Computed values

## LuFeB4 (space group Pbam)
r²SCAN+DMFT at 600 K with a fixed double counting, paramagnetic results
paramagnetic DMFT band gap: 0.0 eV
m*/m_DFT from DMFT: 1.26
DMFT electronic specific heat coefficient per formula unit: 4.1 mJ/(mol K²)
largest DMFT instantaneous local moment m_inst along the spin quantisation axis: 1.63 μ_B
largest long-lived local moment of the paramagnet along a single axis from dynamical mean-field theory: 0.19 μ_B

## Sr3MoN4 (space group Pbca, No. 61)
HSE06 results
calculated E_g: 3.28 eV